Simulation summary

Task: estimate the r2SCAN result for Ag4CdSi2S7 (Cc) (remark: signs depend on the cell's orientation).
Answer: piezoelectric strain coefficient (d11) -1.9 pC/N, piezoelectric strain coefficient (d12) -5.6 pC/N, piezoelectric strain coefficient (d13) 6.4 pC/N, piezoelectric strain coefficient (d15) 5.9 pC/N, piezoelectric strain coefficient (d24) -11.1 pC/N and piezoelectric strain coefficient (d26) -11.8 pC/N

Task: estimate the r2SCAN+rVV10 and r2SCAN result for MgCdTeSe (Cc) (remark: signs depend on the cell's orientation).
Answer: piezoelectric strain coefficient (d11) 0.9 pC/N, piezoelectric strain coefficient (d12) -0.6 pC/N, piezoelectric strain coefficient (d13) -0.7 pC/N, piezoelectric strain coefficient (d15) 8.5 pC/N, piezoelectric strain coefficient (d24) -8.8 pC/N and piezoelectric strain coefficient (d26) 1.6 pC/N

Q: What does r2SCAN give for TiSnO4 (Cm) (remark: signs depend on the cell's orientation)?
A: The piezoelectric strain coefficient (d31) is 2.0 pC/N, the piezoelectric strain coefficient (d32) is -2.1 pC/N, the piezoelectric strain coefficient (d33) is 3.9 pC/N and the piezoelectric strain coefficient (d35) is -2.8 pC/N.

Task: estimate the r2SCAN result for ZnTa2O6 (Imm2) (remark: signs depend on the cell's orientation).
Answer: piezoelectric strain coefficient (d15) 64.1 pC/N, piezoelectric strain coefficient (d24) 3.4 pC/N, piezoelectric strain coefficient (d31) -0.8 pC/N, piezoelectric strain coefficient (d32) -1.0 pC/N and piezoelectric strain coefficient (d33) 0.6 pC/N

Task: estimate the r2SCAN and HSE06 result for Al3Sn(BO3)4 (R32) (remark: signs depend on the cell's orientation).
Answer: piezoelectric strain coefficient (d11) -0.1 pC/N and piezoelectric strain coefficient (d14) -1.3 pC/N

Q: What does r2SCAN give for Cd3BeO4 (Pmn21) (remark: signs depend on the cell's orientation)?
A: The piezoelectric strain coefficient (d15) is 17.1 pC/N, the piezoelectric strain coefficient (d24) is 18.4 pC/N, the piezoelectric strain coefficient (d31) is 7.7 pC/N, the piezoelectric strain coefficient (d32) is 8.3 pC/N and the piezoelectric strain coefficient (d33) is -15.5 pC/N.

Task: estimate the r2SCAN+rVV10 and r2SCAN result for defect chalcopyrite CdGa2Se4 (I-4) (remark: signs depend on the cell's orientation).
Answer: piezoelectric strain coefficient (d14) -5.2 pC/N, piezoelectric strain coefficient (d15) -1.1 pC/N, piezoelectric strain coefficient (d31) -0.6 pC/N and piezoelectric strain coefficient (d36) -7.2 pC/N

Q: What does r2SCAN+U and HSE06 give for LaMgMnSnO6 (Pc) (remark: signs depend on the cell's orientation)?
A: The piezoelectric strain coefficient (d11) is 1.9 pC/N, the piezoelectric strain coefficient (d12) is -0.3 pC/N, the piezoelectric strain coefficient (d13) is -4.6 pC/N, the piezoelectric strain coefficient (d15) is -2.1 pC/N, the piezoelectric strain coefficient (d24) is -1.6 pC/N and the piezoelectric strain coefficient (d26) is -4.3 pC/N.

Q: What does r2SCAN+rVV10 and r2SCAN give for BiScSe3 (R3m) (remark: signs depend on the cell's orientation)?
A: The piezoelectric strain coefficient (d15) is 13.2 pC/N, the piezoelectric strain coefficient (d22) is 9.9 pC/N, the piezoelectric strain coefficient (d31) is 2.2 pC/N and the piezoelectric strain coefficient (d33) is 12.9 pC/N.

Q: What does r2SCAN and HSE06 give for CuMg2TeO6 (P1) (remark: signs depend on the cell's orientation)?
A: The piezoelectric strain coefficient (d31) is -2.0 pC/N, the piezoelectric strain coefficient (d32) is 6.7 pC/N, the piezoelectric strain coefficient (d33) is -0.3 pC/N, the piezoelectric strain coefficient (d34) is -19.1 pC/N, the piezoelectric strain coefficient (d35) is 3.0 pC/N and the piezoelectric strain coefficient (d36) is -1.3 pC/N.

Q: What does r2SCAN and HSE06 give for RuOF3 (P212121) (remark: signs depend on the cell's orientation)?
A: The piezoelectric strain coefficient (d14) is 2.0 pC/N, the piezoelectric strain coefficient (d25) is 4.1 pC/N and the piezoelectric strain coefficient (d36) is 2.5 pC/N.

Q: What does r2SCAN give for Sc3GaO6 (Cmc21) (remark: signs depend on the cell's orientation)?
A: The piezoelectric strain coefficient (d15) is 6.0 pC/N, the piezoelectric strain coefficient (d24) is 9.0 pC/N, the piezoelectric strain coefficient (d31) is -0.5 pC/N, the piezoelectric strain coefficient (d32) is -0.6 pC/N and the piezoelectric strain coefficient (d33) is 1.6 pC/N.

Q: What does r2SCAN+U and HSE06 give for LiVP2O7 (P21) (remark: signs depend on the cell's orientation)?
A: The piezoelectric strain coefficient (d34) is 3.5 pC/N and the piezoelectric strain coefficient (d36) is 0.1 pC/N.

Task: estimate the r2SCAN+rVV10 and r2SCAN result for CdZn2Se3 (Cc) (remark: signs depend on the cell's orientation).
Answer: piezoelectric strain coefficient (d11) -1.7 pC/N, piezoelectric strain coefficient (d12) 1.8 pC/N, piezoelectric strain coefficient (d13) 0.0 pC/N, piezoelectric strain coefficient (d15) -1.7 pC/N, piezoelectric strain coefficient (d24) -2.0 pC/N and piezoelectric strain coefficient (d26) 3.4 pC/N

Q: What does r2SCAN and PBEsol+U give for V4SiTe4S4 (F-43m) (remark: signs depend on the cell's orientation)?
A: The piezoelectric strain coefficient (d14) is -0.8 pC/N.

Task: estimate the r2SCAN result for BaTa2N4 (Cc) (remark: signs depend on the cell's orientation).
Answer: piezoelectric strain coefficient (d31) 34.7 pC/N, piezoelectric strain coefficient (d32) -19.3 pC/N, piezoelectric strain coefficient (d33) -41.8 pC/N and piezoelectric strain coefficient (d35) -10.9 pC/N

Task: estimate the r2SCAN result for laffittite (AgHgAsS3) (remark: signs depend on the cell's orientation).
Answer: piezoelectric strain coefficient (d31) -7.7 pC/N, piezoelectric strain coefficient (d32) 9.6 pC/N, piezoelectric strain coefficient (d33) -3.6 pC/N and piezoelectric strain coefficient (d35) 32.4 pC/N

Q: What does r2SCAN give for beta-Li2BeSiO4 (remark: signs depend on the cell's orientation)?
A: The piezoelectric strain coefficient (d31) is 0.6 pC/N, the piezoelectric strain coefficient (d32) is -0.7 pC/N, the piezoelectric strain coefficient (d33) is 0.1 pC/N and the piezoelectric strain coefficient (d35) is -2.3 pC/N.

Task: estimate the r2SCAN result for 8H-ZnS (remark: signs depend on the cell's orientation).
Answer: piezoelectric strain coefficient (d15) -2.7 pC/N, piezoelectric strain coefficient (d31) -0.9 pC/N and piezoelectric strain coefficient (d33) 1.6 pC/N

Q: What does r2SCAN+rVV10 and r2SCAN give for CuAlSnSe4 (I-4) (remark: signs depend on the cell's orientation)?
A: The piezoelectric strain coefficient (d14) is 4.4 pC/N, the piezoelectric strain coefficient (d15) is 2.8 pC/N, the piezoelectric strain coefficient (d31) is 1.4 pC/N and the piezoelectric strain coefficient (d36) is 4.4 pC/N.

Q: What does r2SCAN give for Cu2CdSiSeS3 (Cm) (remark: signs depend on the cell's orientation)?
A: The piezoelectric strain coefficient (d11) is 0.2 pC/N, the piezoelectric strain coefficient (d12) is -0.1 pC/N, the piezoelectric strain coefficient (d13) is -0.3 pC/N, the piezoelectric strain coefficient (d15) is 7.8 pC/N, the piezoelectric strain coefficient (d24) is -6.7 pC/N and the piezoelectric strain coefficient (d26) is -0.9 pC/N.

Q: What does r2SCAN+rVV10 and r2SCAN give for BaZnGeSe4 (Ama2) (remark: signs depend on the cell's orientation)?
A: The piezoelectric strain coefficient (d15) is -8.2 pC/N, the piezoelectric strain coefficient (d24) is 4.7 pC/N, the piezoelectric strain coefficient (d31) is -3.3 pC/N, the piezoelectric strain coefficient (d32) is 3.3 pC/N and the piezoelectric strain coefficient (d33) is 0.0 pC/N.

Task: estimate the PBEsol+U result for CrW2Se2S4 (R3m) (remark: signs depend on the cell's orientation).
Answer: piezoelectric strain coefficient (d11) -6.3 pC/N, piezoelectric strain coefficient (d12) 4.8 pC/N, piezoelectric strain coefficient (d13) 2.3 pC/N, piezoelectric strain coefficient (d15) -0.4 pC/N, piezoelectric strain coefficient (d24) 0.7 pC/N and piezoelectric strain coefficient (d26) 5.8 pC/N

When ZnSe (F-43m) is measured, the piezoelectric coefficient d14 is 1.1 pC/N (sphalerite, single crystal).
Task: estimate the r2SCAN result for zinc-blende ZnSe (F-43m) (remark: signs depend on the cell's orientation).
Answer: piezoelectric strain coefficient (d14) 0.1 pC/N